Relaxed structures from a DFT study of the reaction AlH(CH3)2* → Al(CH3)2* + H* on Al/Co-terminated CoAl(110) precovered with 6.6 Cl per nm²

They can include metastable forms and reference structures, such as a clean host or a free molecule. Learned potentials proposed many of the starting structures, and made any amorphous part.

A slab (Al32Cl6Co32), relaxed in rev-vdW-DF2 with the first 32 atoms held:
70
Lattice="9.8332 0 0 -3.2777 9.2708 0 0 0 25" pbc="T T F"
Al 0 0 6
Co 2.458 0 6
Al 4.917 0 6
Co 7.375 0 6
Co -0.819 2.318 6
Al 1.639 2.318 6
Co 4.097 2.318 6
Al 6.555 2.318 6
Al -1.639 4.635 6
Co 0.819 4.635 6
Al 3.278 4.635 6
Co 5.736 4.635 6
Co -2.458 6.953 6
Al 0 6.953 6
Co 2.458 6.953 6
Al 4.917 6.953 6
Co 0.819 1.159 8.007
Al 3.278 1.159 8.007
Co 5.736 1.159 8.007
Al 8.194 1.159 8.007
Al 0 3.477 8.007
Co 2.458 3.477 8.007
Al 4.917 3.477 8.007
Co 7.375 3.477 8.007
Co -0.819 5.794 8.007
Al 1.639 5.794 8.007
Co 4.097 5.794 8.007
Al 6.555 5.794 8.007
Al -1.639 8.112 8.007
Co 0.819 8.112 8.007
Al 3.278 8.112 8.007
Co 5.736 8.112 8.007
Al 4.923 0.006 10.028
Co 7.382 0.011 10.021
Co -0.82 2.318 10.003
Al 1.635 2.3 10.02
Co 4.097 2.318 10.037
Al 6.559 2.336 10.02
Co 0.812 4.625 10.021
Al 3.271 4.629 10.028
Co 5.723 4.643 10.028
Al 8.189 4.641 9.967
Al 0.014 6.945 10.012
Co -2.459 6.953 9.988
Co 2.458 6.953 10.014
Al 4.902 6.961 10.012
Al -3.273 9.266 9.967
Co -0.807 9.264 10.028
Co 0.75 1.063 11.923
Co 7.444 3.573 11.923
Co -0.836 5.719 11.906
Co 5.752 8.188 11.906
Co 5.712 1.242 11.951
Co 2.482 3.394 11.951
Co 4.013 5.823 11.977
Al 6.477 5.879 12.025
Al -1.561 8.027 12.025
Co 0.903 8.084 11.977
Al 8.156 1.225 12.092
Al 0.038 3.411 12.092
Al 1.592 5.778 12.095
Al 3.324 8.129 12.095
Al 3.261 1.139 12.157
Al 4.932 3.497 12.158
Cl 7.851 4.96 13.781
Cl -2.936 8.947 13.781
Cl 6.775 0.915 13.998
Cl 1.419 3.721 13.998
Cl 4.571 4.958 14.021
Cl 0.345 8.948 14.021
